Calculated properties

formula	space group	case	functional	remark	electron effective mass [m_0]	experiment
BaGa2Si2O8	P-3	-	PBEsol	-	0.46	-
Cs3TaO8	I-42m	+1.5% biaxial strain in the (110) plane	r2SCAN	-	1.16	-
In3GaP4	Amm2	-0.75% biaxial strain in the (001) plane	LDA	-	0.06	-
KFeTe2	C2/c	-	PBE	doubtful: the gap is so narrow that the bands may be inverted	1.66	-
PbCdS2	P3m1	at 1 GPa	WC	-	0.40	-
ordered Mg0.4Zn0.6S0.8Se0.2	R3m	-	PBE	-	0.18	-
ordered W0.5Mo0.5Se0.75Te1.25	P3m1	-	rev-vdW-DF2	-	0.46	-
cubic CdF2	-	at 4 GPa	PBE	-	0.38	CdF2 (Fm-3m) at ambient pressure: electron mass = 0.4 m_e
Hf3PtS8	P2/m	-	PBE+D3(BJ)	-	0.69	-
Ba2ZrSnO6	P4/mmm	-2% axial strain in the [001] direction	PBE	-	0.33	-
CsKTeCl6	F-43m	+4.5% equibiaxial strain in (111)	vdW-DF-C09	-	0.56	-
MgCdHfGeO6	R3	-	PBE	-	0.33	-